initially bare Cu(111), then modified (added F: 6.1 per nm²), recoil ejection of F from the surface, kick along the outward normal to the F atom, which has 3 F-Cu bonds to the surface and is outermost, 0.66 nm² cell at 0 K / r²SCAN+rVV10 on r²SCAN geometries (remark: the same calculation in r2SCAN missed its lab check on differences between elements' cohesive energies) / energy cost of removing a neutral fluorine atom with all atomic positions fixed: 4.11 eV
a-InGaZnO4, initially bare, after adding HCl at 1.7 nm⁻², recoil ejection of Cl from the surface, T = 0 K, cell area A = 1.16 nm², outward recoil ⊥ surface, Cl bound to 1 surface Ga, height −0.61 Å relative to the topmost atom / DFT-r2SCAN (remark: not checked against measurements; a learned potential made the glass) / energy cost of removing a neutral chlorine atom with all atomic positions fixed: 4.35 eV
bare InP(110), recoil ejection of In from the surface, kick along the outward normal to the In atom, which has 3 In-P bonds to the surface and lies 0.64 Å below the highest atom, 1.47 nm² cell at 0 K / RPBE on r²SCAN geometries (remark: not checked against measurements) / energy cost of removing a neutral indium atom with all atomic positions fixed: 5.15 eV
hydroxylated monoclinic HfO2(001), with 7.6 bridging OH per nm², then modified (OH replaced by F: 0.9 per nm²), recoil ejection of F from the surface, T = 0 K, cell area A = 1.06 nm², outward recoil ⊥ surface, F bound to 2 substrate Hf atoms, height −0.60 Å relative to the topmost atom / RPBE on r²SCAN geometries (remark: not checked against measurements) / energy cost of removing a neutral fluorine atom with all atomic positions fixed: 6.74 eV
α-quartz SiO2(10-10) with 7.6 vicinal silanols per nm², recoil ejection of O from the surface, T = 0 K, cell area A = 1.31 nm², outward recoil ⊥ surface, O bound to 2 substrate Si atoms, height −1.12 Å relative to the topmost atom / HSE06 on r²SCAN geometries (remark: not checked against measurements) / energy cost of removing a neutral oxygen atom with all atomic positions fixed: 9.25 eV
clean Mo(110) + 7.2 N/nm², recoil ejection of N from the surface, nitrogen at the very top of the slab, attached through 3 N–Mo bonds, recoiling perpendicularly outward, 0 K, 0.84 nm² cell / DFT-r2SCAN (remark: this method missed its lab check on differences between elements' cohesive energies) / energy cost of removing a neutral nitrogen atom with all atomic positions fixed: 6.38 eV
H-passivated Si(111) (one H per top-layer Si), recoil ejection of SiH from the surface, 50° off-normal (outward) kick at a random open azimuth on the entire SiH unit, its Si 1.50 Å under the highest atom and 3-fold Si-Si bonded to the surface, 1.15 nm² surface cell at 0 K / DFT-r2SCAN (remark: this method missed its lab check on differences between elements' cohesive energies) / rigid separation energy of neutral SiH from the surface (no atoms relaxed): 6.95 eV
bare p(2×2) buckled-dimer (100) surface of germanium modified by adding 3.1 chlorine atoms per square nanometer, recoil ejection of GeCl from the surface, GeCl group with 3 Ge–Ge bonds to the solid and its Ge at 2.03 Å below the outermost atom, launched as a whole along the outward normal, 1.28 nm² surface cell, T = 0 K / PBEsol on r²SCAN geometries (remark: the same calculation in r2SCAN missed its lab check on differences between elements' cohesive energies) / rigid separation energy of neutral GeCl from the surface (no atoms relaxed): 4.58 eV
monolayer of MoS2, then modified (S replaced by 2 O: 2.9 per nm²), recoil ejection of O from the surface, O knocked outward at 0° to the surface normal, no atom higher, 1 O-Mo bond to the substrate, 1.40 nm² supercell at 0 K / r²SCAN+rVV10 on r²SCAN geometries (remark: not checked against measurements) / energy cost of removing a neutral oxygen atom with all atomic positions fixed: 6.38 eV
clean W(110) + 1.2 O/nm², recoil ejection of W from the surface, W kicked along the outward surface normal, bonded to the surface by 10 W-W and 1 W-O bonds, 1.16 Å beneath the topmost atom, 0.85 nm² supercell, T = 0 K / RPBE on r²SCAN geometries (remark: the same calculation in r2SCAN missed its lab check on differences between elements' cohesive energies; the free atom's calculated spin isn't the real one's) / energy cost of removing a neutral tungsten atom with all atomic positions fixed: 9.54 eV
initially bare TiN(100), then modified (added Cl: 8.4 per nm²), recoil ejection of TiCl from the surface, kick along the outward normal to the group TiCl as a whole, which has 5 Ti-N bonds to the surface and whose Ti lies 2.21 Å below the highest atom, 0.71 nm² cell at 0 K / RPBE on r²SCAN geometries (remark: not checked against measurements) / rigid separation energy of neutral TiCl from the surface (no atoms relaxed): 6.81 eV